Computed values

DFT (PBE) gives B2NP (Cm) an energy relative to the R3m order of -14.43 meV/atom.